Calculated properties

DFT (PBEsol) run on Ru in P63/mmc, adsorbed atomic C on the (0001) surface, unreconstructed, with the A step (close-packed, with a square microfacet), on the vicinal (01-19) surface with terraces 10.5 Å wide on average, between A and B steps in turn, one C per 8.1 Å of step, with C at the step, in an hcp hollow, bonded to 2 Ru of the step's edge and 1 Ru of the terrace (remark: not checked against measurements; on a coarse k-mesh; may be a saddle) finished: relative energy ΔE with respect to the preferred site at the step = 0.16 eV
DFT (PBEsol) run on Ni in Fm-3m, adsorbed O* on the (111) facet, non-reconstructed (557) slab, terraces 12.0 Å across, O at the (100)-type close-packed step, line density 1/(7.3 Å), O–Ni bonds: 2 to the step edge (remark: not checked against measurements; on a coarse k-mesh; may be a saddle) finished: relative energy ΔE with respect to the preferred site at the step = 0.29 eV
DFT (PBEsol) run on Cu in Fm-3m, adsorbed atomic H on the (111) surface, unreconstructed, with the B step (close-packed, with a triangular microfacet), on the vicinal (332) surface with terraces 11.7 Å wide, one H per 7.6 Å of step, with H at the step, bonded to 2 Cu of the step's edge and 1 Cu of the step's foot (remark: not checked against measurements; on a coarse k-mesh; may be a saddle) finished: relative energy ΔE with respect to the preferred site at the step = 0.19 eV
DFT (PBEsol) run on Ag in Fm-3m, adsorbed S* on the (111) facet, S in an hcp site at the close-packed B-type step (triangular microfacet) of unreconstructed vicinal (332), coordinated to 1 step-edge Ag and 2 terrace Ag, terrace width 13.2 Å, one S per 8.6 Å of step (remark: not checked against measurements; on a coarse k-mesh; may be a saddle) finished: relative energy ΔE with respect to the preferred site at the step = 0.32 eV
DFT (PBEsol) run on Pt in Fm-3m, adsorbed H* on the (111) facet, unreconstructed, with the B step (close-packed, with a triangular microfacet), on the vicinal (332) surface with terraces 12.8 Å wide, one H per 8.3 Å of step, with H at the step, in an hcp hollow, bonded to 1 Pt of the terrace and 2 Pt of the step's foot (remark: not checked against measurements; on a coarse k-mesh; may be a saddle) finished: relative energy ΔE with respect to the preferred site at the step = 0.28 eV